* non-polar orthorhombic (Pbcn) ZrO2 with Sc on 12.5% of the cation sites and F on 6.25% of the anion sites, stress-free, one quasi-random Zr28Sc4O60F4 cell: r²SCAN+rVV10 average AIM (Bader) charge of Sc 2.15 e, average AIM (Bader) charge of Zr 2.70 e, average AIM (Bader) charge of O -1.35 e, average AIM (Bader) charge of F -0.82 e
* Hf0.5Zr0.5O2 with the monoclinic P21/c structure, Sc acceptors on 18.8% of the cation sublattice, O-site vacancies (4.69%) providing charge compensation, 0 GPa, Hf13Zr13Sc6O61 quasirandom supercell, single configuration: r²SCAN+rVV10 average AIM (Bader) charge of Sc 2.11 e, average AIM (Bader) charge of Hf 2.71 e, average AIM (Bader) charge of Zr 2.67 e, average AIM (Bader) charge of O -1.35 e
* Hf0.5Zr0.5O2 with the monoclinic P21/c structure, Sc acceptors on 12.5% of the cation sublattice, O-site vacancies (3.12%) providing charge compensation, Hf14Zr14Sc4O62 SQS supercell, one configuration, matched to the polar phase's (001) plane at 0% biaxial strain, own lowest-energy orientation: r²SCAN+rVV10 average AIM (Bader) charge of Sc 2.11 e, average AIM (Bader) charge of Hf 2.71 e, average AIM (Bader) charge of Zr 2.67 e, average AIM (Bader) charge of O -1.35 e
* Hf0.5Zr0.5O2 with the monoclinic P21/c structure, Sc acceptors on 6.25% of the cation sublattice, O-site vacancies (1.56%) providing charge compensation, Hf15Zr15Sc2O63 SQS supercell, one configuration, matched to the polar phase's (111) plane at +2% biaxial strain, own lowest-energy orientation: r²SCAN+rVV10 average AIM (Bader) charge of Sc 2.11 e, average AIM (Bader) charge of Hf 2.71 e, average AIM (Bader) charge of Zr 2.68 e, average AIM (Bader) charge of O -1.35 e
* polar orthorhombic ZrO2 (space group Pca2_1) with 9.38% of the cations replaced by Sc and 9.38% by V, 0 GPa, Zr26Sc3V3O64 quasirandom supercell, single configuration: r²SCAN+rVV10 average AIM (Bader) charge of Sc 2.13 e, average AIM (Bader) charge of Zr 2.69 e, average AIM (Bader) charge of V 2.35 e, average AIM (Bader) charge of O -1.30 e
* layered hexagonal GaN doped with 66.7 cat% Sc, held flat, 0 GPa, Sc32Ga16N48 quasirandom supercell, single configuration: r²SCAN+rVV10 average AIM (Bader) charge of Sc 1.89 e, average AIM (Bader) charge of Ga 1.64 e, average AIM (Bader) charge of N -1.81 e
* monoclinic (P21/c) HfO2 with Sc on 6.25% of the cation sites and compensating vacancies on 1.56% of the O sites, clamped to the polar phase's (111) plane at +1% biaxial strain, in its own lowest orientation, one quasi-random Hf30Sc2O63 cell: r²SCAN+rVV10 average AIM (Bader) charge of Sc 2.10 e, average AIM (Bader) charge of Hf 2.71 e, average AIM (Bader) charge of O -1.36 e
* polar orthorhombic (Pca21) ZrO2 with Sc on 6.25% of the cation sites and Ta on 6.25% of the cation sites, stress-free, one quasi-random Zr28Sc2Ta2O64 cell: r²SCAN+rVV10 average AIM (Bader) charge of Sc 2.13 e, average AIM (Bader) charge of Zr 2.69 e, average AIM (Bader) charge of Ta 3.04 e, average AIM (Bader) charge of O -1.34 e
* tetragonal (P42/nmc) ZrO2 with Sc on 6.25% of the cation sites and compensating vacancies on 1.56% of the O sites, clamped to the polar phase's (111) plane at +2% biaxial strain, in its own lowest orientation, one quasi-random Zr30Sc2O63 cell: r²SCAN+rVV10 (remark: the tetragonal cell is distorted, and is tetragonal only on average) average AIM (Bader) charge of Sc 2.11 e, average AIM (Bader) charge of Zr 2.69 e, average AIM (Bader) charge of O -1.35 e
* GaN:Sc (layered hexagonal, planarity enforced, 25% of cation sites, adjacent (0001) planes filled sequentially), no applied stress or strain, modeled with a Ga36Sc12N48 cell: r²SCAN+rVV10 average AIM (Bader) charge of Sc 1.88 e, average AIM (Bader) charge of Ga 1.69 e, average AIM (Bader) charge of N -1.74 e
* cubic rocksalt (B1) Al0.67Sc0.33N doped with titanium on 18.8% of the cation sites, charge-balanced by vacancies on 6.25% of the cation sites, 0 GPa, Al20Sc16Ti9N48 quasirandom supercell, single configuration: r²SCAN+rVV10 average AIM (Bader) charge of Sc 1.89 e, average AIM (Bader) charge of Al 2.52 e, average AIM (Bader) charge of Ti 2.06 e, average AIM (Bader) charge of N -2.07 e